Calculated properties

## initially bare Mo(100), then modified (added F: 7.6 per nm²), recoil ejection of MoF from the surface, kick along the outward normal to the group MoF as a whole with ligands that it shared with its neighbours, which has 8 Mo-Mo and 1 F-Mo bonds to the surface and whose Mo lies 1.60 Å below the highest atom, 0.79 nm² cell at 0 K, one trajectory after a recoil of 7.767 eV
r2SCAN molecular dynamics results
kinetic energy of the MoF centre-of-mass motion normal to the surface after 174.03 fs: 0.76 eV
kinetic energy of the MoF centre-of-mass motion normal to the surface after 219.8 fs: 0.58 eV